| Crystal | Case | Functional | Remark | Result |
|---|---|---|---|---|
| a-SiO2 slab with 4.1 surface OH per nm² | reaction C6H6O3P* + H* → PhPO3H2 at a full inhibitor layer of phenylphosphonic acid (bound by PhPO3H2 + OH* → PC6H6O3* + H2O; 3.4 per nm²), slab cell with a surface area of 1.45 nm² | transition-state theory on r2SCAN+rVV10 | this method missed its lab check on layers' densities and losses; one patch of a glass that a learned potential made; the slab has a lower form | Arrhenius activation energy of desorption of the gaseous product (250 °C) 1.37 eV; log10 of the prefactor of desorption of the gaseous product in s⁻¹ (250 °C) 19.2; log10 of the rate constant of desorption of the gaseous product in s⁻¹ (250 °C) 6.0 |
| hydroxylated m-ZrO2(-111) with 4.5 bridging OH/nm² | reaction C2H5O* + H2O → EtOH + OH* at a full inhibitor layer of ethanol (bound by EtOH + OH* → C2H5O* + H2O; 4.5 per nm²), supercell area 1.33 nm², p_gas = 10 Pa | transition-state theory on HSE06-D3(BJ)//r2SCAN+rVV10 | r2SCAN+rVV10 missed its lab check on layers' densities and losses; other bonds change too | Arrhenius activation energy of desorption of the gaseous product (250 °C) 0.67 eV; log10 of the rate constant of desorption of the gaseous product in s⁻¹ (250 °C) 11.5 |
| wurtzite CoO(0001) with 5.7 bridging OH per nm² (a model of native cobalt oxide) | reaction [C4H9O3P]H* + MoCl5 → [C4H9O3P]MoCl4* + HCl at a full inhibitor layer of butylphosphonic acid (bound by BuPO3H2 → PC4H10O3* + H*; 2.8 per nm²), supercell area 1.40 nm², p_gas = 10 Pa | transition-state theory on rev-vdW-DF2//r2SCAN+rVV10 | not checked against measurements; a chelated product may be lower; the separated products may be too high; this method nearly closes the oxide's gap; with estimated vibrations | Arrhenius activation energy of desorption of the gaseous product (400 °C) 0.39 eV; log10 of the rate constant of desorption of the gaseous product in s⁻¹ (400 °C) 12.3 |
| aminated m-HfO2(001) with 3.8 bridging NH2/nm² and 3.8 bridging OH/nm² | reaction N-H* + MoO2Cl2 → N-MoO2Cl* + HCl at a full inhibitor layer of aniline (bound by aniline + NH2* → C6H6N* + NH3; 3.8 per nm²), less one molecule per cell,, supercell area 1.06 nm², p_gas = 10 Pa | transition-state theory on ωB97M-V//r2SCAN+rVV10 | not checked against measurements; the slab has a lower form; with estimated vibrations | Arrhenius activation energy of desorption of the gaseous product (400 °C) 0.56 eV; log10 of the rate constant of desorption of the gaseous product in s⁻¹ (400 °C) 11.3 |
| clean (110) surface of tungsten | reaction C8H20NSi* + H2O → SiMe2(nBu)(NMe2) + OH* at a full inhibitor layer of butyl(dimethylamino)dimethylsilane (bound by SiMe2(nBu)(NMe2) → SiC8H20N* + ½ H2; 2.0 per nm²), supercell area 1.48 nm², p_gas = 10 Pa | transition-state theory on rev-vdW-DF2//r2SCAN+rVV10 | r2SCAN+rVV10 missed its lab check on layers' densities and losses | Arrhenius activation energy of desorption of the gaseous product (250 °C) 0.93 eV; log10 of the rate constant of desorption of the gaseous product in s⁻¹ (250 °C) 9.8 |
| Si(100)-(2×1), with one NH2 and one H on each dimer, and every NH2 on the same side of the row | reaction [C4H9S]* + HfCl4 → Cl* + [C4H9S]HfCl3 at a full inhibitor layer of butanethiol (bound by BuSH + NH2* → C4H9S* + NH3; 3.4 per nm²), less one molecule per cell,, 1.18 nm² cell, gas at 10 Pa | transition-state theory on rev-vdW-DF2//r2SCAN+rVV10 | not checked against measurements; the separated products may be too high; with estimated vibrations | Arrhenius activation energy of desorption of the gaseous product (250 °C) 1.20 eV; log10 of the rate constant of desorption of the gaseous product in s⁻¹ (250 °C) 9.1 |
| amorphous Si3N4 with surface densities of 4.3 NH2 and 4.3 NH per nm² | reaction N-H* + Si(NCO)4 → N-Si(NCO)3* + HNCO, supercell area 1.16 nm², p_gas = 10 Pa | transition-state theory on r2SCAN+rVV10 | not checked against measurements; its edge-sharing tetrahedra may be unusually reactive; one patch of a glass that a learned potential made; the slab has a lower form | Arrhenius activation energy of desorption of the gaseous product (250 °C) 0.48 eV; log10 of the prefactor of desorption of the gaseous product in s⁻¹ (250 °C) 16.3; log10 of the rate constant of desorption of the gaseous product in s⁻¹ (250 °C) 11.7 |
| a-Ta2O5 slab with 4.7 surface OH per nm² | reaction [C2H5O]* + MoCl5 → Cl* + [C2H5O]MoCl4 at a full inhibitor layer of ethanol (bound by EtOH + OH* → C2H5O* + H2O; 4.7 per nm²), less one molecule per cell,, supercell area 1.27 nm², p_gas = 10 Pa | transition-state theory on rev-vdW-DF2//r2SCAN+rVV10 | not checked against measurements; in the adsorbed product the ligand only bridges to the surface; one patch of a glass that a learned potential made; the separated products may be too high; the slab has a lower form; with estimated vibrations | Arrhenius activation energy of desorption of the gaseous product (400 °C) 0.72 eV; log10 of the rate constant of desorption of the gaseous product in s⁻¹ (400 °C) 12.4 |
| fully H-covered 4H-SiC(0001) with one adatom on each top Si site | reaction Si-H* + Hf(NEtMe)4 → Si-Hf(NEtMe)3* + HNEtMe (Hf(NEtMe)4 = tetrakis(ethylmethylamido)hafnium), supercell area 1.56 nm², p_gas = 10 Pa | transition-state theory on rev-vdW-DF2//r2SCAN+rVV10 | not checked against measurements; on the hexagonally stacked one of this polytype's two terraces | Arrhenius activation energy of desorption of the gaseous product (250 °C) 0.34 eV; log10 of the rate constant of desorption of the gaseous product in s⁻¹ (250 °C) 12.7 |
| amorphous Al2O3 carrying chemisorbed O-Mo(PhEt)(PhEt·H)* (from Mo(PhEt)2 + O-H*, H added to one PhEt), 7.2 OH per nm² | reaction Mo(PhEt)(PhEt·H)* + H2 → MoH(PhEt)* + PhEt·H2, supercell area 2.22 nm², p_gas = 10 Pa | transition-state theory on HSE06-D3(BJ)//r2SCAN+rVV10 | not checked against measurements; one patch of a glass that a learned potential made; the slab has a lower form; with estimated vibrations | Arrhenius activation energy of desorption of the gaseous product (250 °C) 1.05 eV; log10 of the rate constant of desorption of the gaseous product in s⁻¹ (250 °C) 9.3 |
| clean (0001) surface of ruthenium | reaction C6H18NSi2* + H2 → SiMe3(NHSiMe3) + H* at a full inhibitor layer of hexamethyldisilazane (bound by SiMe3(NHSiMe3) → Si2C6H18N* + ½ H2; 1.9 per nm²), supercell area 1.57 nm², p_gas = 10 Pa | transition-state theory on r2SCAN+rVV10 | this method missed its lab check on layers' densities and losses | Arrhenius activation energy of desorption of the gaseous product (250 °C) 1.03 eV; log10 of the prefactor of desorption of the gaseous product in s⁻¹ (250 °C) 17.5; log10 of the rate constant of desorption of the gaseous product in s⁻¹ (250 °C) 7.6 |
| disordered RuO2 on Ru(0001) with an OH density of 3.8 nm⁻² (ruthenium native-oxide model) | reaction O-H* + HfCpCl3 → O-HfCl3* + CpH (HfCpCl3 = trichloro(cyclopentadienyl)hafnium), supercell area 1.57 nm², p_gas = 10 Pa | transition-state theory on r2SCAN+rVV10 | not checked against measurements; one patch of a glass that a learned potential made | Arrhenius activation energy of desorption of the gaseous product (250 °C) 0.80 eV; log10 of the prefactor of desorption of the gaseous product in s⁻¹ (250 °C) 16.8; log10 of the rate constant of desorption of the gaseous product in s⁻¹ (250 °C) 9.1 |
| amorphous MoO3 with an OH density of 4.1 nm⁻², as a model of native Mo oxide | reaction [C2H5O]* + HfCl4 → Cl* + [C2H5O]HfCl3 at a full inhibitor layer of ethanol (bound by EtOH + OH* → C2H5O* + H2O; 3.4 per nm²), less one molecule per cell,, supercell area 1.46 nm², p_gas = 10 Pa | transition-state theory on r2SCAN+rVV10 | not checked against measurements; in the adsorbed product the ligand only bridges to the surface; one patch of a glass that a learned potential made; other bonds change too; with estimated vibrations | Arrhenius activation energy of desorption of the gaseous product (250 °C) 1.88 eV; log10 of the prefactor of desorption of the gaseous product in s⁻¹ (250 °C) 19.6; log10 of the rate constant of desorption of the gaseous product in s⁻¹ (250 °C) 1.5 |
| TiN(111), with a full layer of F in the places of the next N | reaction F* + Hf(NEtMe)4 → NEtMe* + HfF(NEtMe)3 (Hf(NEtMe)4 = tetrakis(ethylmethylamido)hafnium), 0.93 nm² cell, gas at 10 Pa | transition-state theory on r2SCAN+rVV10 | not checked against measurements | Arrhenius activation energy of desorption of the gaseous product (250 °C) 0.69 eV; log10 of the prefactor of desorption of the gaseous product in s⁻¹ (250 °C) 18.2; log10 of the rate constant of desorption of the gaseous product in s⁻¹ (250 °C) 11.6 |
| clean (0001) surface of cobalt | reaction [C4H9S]* + MoCl5 → Cl* + [C4H9S]MoCl4 at a full inhibitor layer of butanethiol (bound by BuSH → C4H9S* + ½ H2; 6.1 per nm²), supercell area 1.47 nm², p_gas = 10 Pa | transition-state theory on optB88-vdW//r2SCAN+rVV10 | not checked against measurements; the separated products may be too high; with estimated vibrations | Arrhenius activation energy of desorption of the gaseous product (400 °C) 0.88 eV; log10 of the rate constant of desorption of the gaseous product in s⁻¹ (400 °C) 13.1 |
| amorphous WO3 with 4.1 OH per nm² (a model of tungsten's native oxide) | reaction O-H* + MoCl5 → O-MoCl4* + HCl at a full inhibitor layer of acetic acid (bound by AcOH + OH* → C2H3O2* + H2O; 3.4 per nm²), 1.46 nm² cell, gas at 10 Pa | transition-state theory on r2SCAN+rVV10 | not checked against measurements; a product has no bond to the surface, and might desorb; a surface atom is drawn up, over an unknown barrier; may be too low, as electrons probably enter the slab's coarsely sampled conduction band; one patch of a glass that a learned potential made; with estimated vibrations | Arrhenius activation energy of desorption of the gaseous product (400 °C) 0.27 eV; log10 of the prefactor of desorption of the gaseous product in s⁻¹ (400 °C) 14.7; log10 of the rate constant of desorption of the gaseous product in s⁻¹ (400 °C) 12.7 |
| Cu2O(100) with 5.6 bridging OH per nm² (a model of copper's native oxide), carrying the product of Ru(C6H6)(chd) → C12H13Ru* + H* (by C-H scission, and then H2O leaves to the gas, taking the surface's OH with it) | reaction Ru(chd)(C6H5)* + H2 → Ru(C6H5)(H2)* + chd (with the co-reactant's H-H bond parted), supercell area 1.43 nm², p_gas = 10 Pa | transition-state theory on rev-vdW-DF2//r2SCAN+rVV10 | not checked against measurements; the precursor's own reaction is doubtful; with estimated vibrations | Arrhenius activation energy of desorption of the gaseous product (250 °C) 0.53 eV; log10 of the rate constant of desorption of the gaseous product in s⁻¹ (250 °C) 11.0 |
| GaN(0001) with 75% of the surface Ga atoms bearing OH and 25% bearing H2O | reaction O-H* + HfCl4 → O-HfCl3* + HCl, supercell area 1.05 nm², p_gas = 10 Pa | transition-state theory on ωB97M-V//r2SCAN+rVV10 | not checked against measurements; other bonds change too; the polar slab has an unscreened field; the slab has a lower form | Arrhenius activation energy of desorption of the gaseous product (250 °C) 0.21 eV; log10 of the rate constant of desorption of the gaseous product in s⁻¹ (250 °C) 12.4 |
| clean (111) surface of copper | reaction [CH3O3S]* + Ru(tmm)(CO)3 → [CH3O3S]Ru(tmm)(CO)2* + CO (Ru(tmm)(CO)3 = tricarbonyl(trimethylenemethane)ruthenium) at a full inhibitor layer of methanesulfonic acid (bound by MeSO3H → CH3SO3* + ½ H2; 5.4 per nm²), supercell area 1.48 nm², p_gas = 10 Pa | transition-state theory on rev-vdW-DF2//r2SCAN+rVV10 | not checked against measurements; the reference layer relaxed to a lower form; with estimated vibrations | Arrhenius activation energy of desorption of the gaseous product (250 °C) 0.18 eV; log10 of the rate constant of desorption of the gaseous product in s⁻¹ (250 °C) 12.7 |
| (0001) facet of wurtzite-type ZnO bearing 5.6 bridging hydroxyl (OH) groups per square nanometer | reaction O-H* + Hf(NEtMe)4 → O-Hf(NEtMe)3* + HNEtMe (Hf(NEtMe)4 = tetrakis(ethylmethylamido)hafnium), supercell area 1.08 nm², p_gas = 10 Pa | transition-state theory on optB88-vdW//r2SCAN+rVV10 | not checked against measurements; other bonds change too; the polar slab has an unscreened field; with estimated vibrations | Arrhenius activation energy of desorption of the gaseous product (250 °C) 0.58 eV; log10 of the rate constant of desorption of the gaseous product in s⁻¹ (250 °C) 10.4 |
| clean (110) surface of molybdenum | reaction [C2H5S]* + Mo(CO)6 → [C2H5S]Mo(CO)5* + CO at a full inhibitor layer of diethyl sulfide (bound by Et2S → C2H5S* + C2H5*; 2.6 per nm²), supercell area 1.54 nm², p_gas = 10 Pa | transition-state theory on optB88-vdW//r2SCAN+rVV10 | not checked against measurements; with estimated vibrations | Arrhenius activation energy of desorption of the gaseous product (250 °C) 0.82 eV; log10 of the rate constant of desorption of the gaseous product in s⁻¹ (250 °C) 11.1 |
| hydroxylated rutile SnO2(110), with 4.7 terminal OH and 4.7 bridging OH per nm² | reaction O-H* + MoCl5 → O-MoCl4* + HCl, 1.29 nm² cell, gas at 10 Pa | transition-state theory on optB88-vdW//r2SCAN+rVV10 | not checked against measurements; other bonds change too; sensitive to the slab's thickness | Arrhenius activation energy of desorption of the gaseous product (250 °C) 0.28 eV; log10 of the rate constant of desorption of the gaseous product in s⁻¹ (250 °C) 11.8 |